(11-20)-oriented LiLa2TaO6 surface in R-3, 8.5-Å-thick slab by HSE06 (remark: doubtful: the cells may differ in a second way, such as a distortion that only some of them made, so their differences needn't come from the stated change) → ionization potential 7.20 eV
(11-20)-oriented Li2HCl surface in R-3m, 11.6-Å-thick slab by r²SCAN+D3(BJ) → ionization potential 5.64 eV
(100)-oriented MgCdZn4O6 surface in C2/m, 19.5-Å-thick slab by HLE16 → ionization potential 6.71 eV
Ga2PAs, (010)-oriented slab, ~14 Å thick ({11-20} of the parent hexagonal lattice) by OFR2 → ionization potential 4.88 eV
(100)-oriented MgZnS2 surface in Pmn2_1, 11.7-Å-thick slab by PBEsol → ionization potential 6.23 eV
Sr2Zn3O5, (010)-oriented slab, slab thickness of about 8 Å, indexed in the ordered cell, Zn atoms nearest the surface replaced with Mg by PBEsol → ionization potential 4.27 eV
(100)-oriented Zr2TiGeO8 surface in Cmmm, 9.9-Å-thick slab by PBEsol → ionization potential 7.58 eV
(100)-oriented BaAlSiF surface in P4/nmm, 8.4-Å-thick slab by r2SCAN → ionization potential 3.41 eV